Computed values

With r2SCAN with the gap of HSE06, with independent particles, we obtain for trigonal lithium thioindate in P3m1 a highest principal refractive index n_max (λ → ∞) of 2.37 and an effective single-oscillator energy of 6.4 eV.
With r2SCAN+rVV10 with the gap of HSE06, with independent particles, we obtain for InAl4As5 in I-4 a highest principal refractive index n_max (λ → ∞) of 2.94 and an effective single-oscillator energy of 4.8 eV.
Calculations on orthorhombic Nb2Hf4O13 in Ima2 with r2SCAN with the gap of HSE06, with independent particles yield a highest principal refractive index n_max (λ → ∞) of 2.32 and an effective single-oscillator energy of 8.4 eV.
Calculations on trigonal Be12Mg3Li2SiN12 in P-31m with r2SCAN with the gap of HSE06, with independent particles yield a highest principal refractive index n_max (λ → ∞) of 2.13 and an effective single-oscillator energy of 10.3 eV.